DFT results

crystal & symmetry & theory & energy of formation [eV/atom] & observed \\
\hline
Y$_{2}$CrTe$_{4}$ & Fd-3m & DFT (PBE) & -0.92 & - \\
RbNbO3 & Imma & r2SCAN+rVV10 & -2.68 & - \\
Ba$_{2}$Ni$_{3}$Sb$_{4}$ & C2/c & DFT (PBE) & -0.57 & - \\
Li$_{3}$Cu$_{5}$S$_{5}$ & P3m1 & r2SCAN meta-GGA & -0.66 & - \\
silver antimony telluride & Fd-3m & r2SCAN meta-GGA & -0.10 & AgSbTe2 (Fm-3m): formation enthalpy = -44.5 kJ/mol (298 K, EMF) \\
Na3AlF6 & P21/c & r2SCAN+rVV10 & -3.46 & formation enthalpy = -3318 kJ/mol (cryolite, 298 K) \\
AuSiP & R3m & r2SCAN meta-GGA & -0.24 & - \\
Sc$_{3}$CuAu$_{2}$Al$_{3}$ & P-62m & r2SCAN meta-GGA & -0.74 & - \\
Ba2Pa2O7 & R-3m & r2SCAN meta-GGA & -3.02 & - \\
CoHfO$_{3}$ & R-3 & r2SCAN+U & -2.75 & - \\
Co$_{3}$SeS$_{5}$ & Pmn2$_{1}$ & r2SCAN meta-GGA & -0.42 & - \\
La$_{2}$UO$_{6}$ & Immm & r2SCAN meta-GGA & -3.67 & - \\
cadmium hafnate & Pnma & HSE06 hybrid DFT & -2.58 & - \\
Li$_{6}$CuFe$_{2}$O$_{10}$ & P-1 & r2SCAN+U & -1.41 & - \\
KBaFeRhO$_{6}$ & F-43m & r2SCAN+U & -1.66 & - \\
BaMgSiS$_{4}$ & P-42m & r2SCAN+rVV10 & -1.59 & - \\